Simulation summary

Crystal & Symmetry & System & Method & Remark & Surface energy [J/m2] \\
\hline
RhTiP(10-10) & P-62m, #189 & 5.4 Å film & vdW-DF-cx & doubtful: it includes the strain energy of another functional's geometry & 2.7 \\
Pd$_{3}$S$_{2}$(10-11) & R32, #155 & 8.7 Å film & PET-MAD-S 1.6 (machine-learned potential) & - & 0.6 \\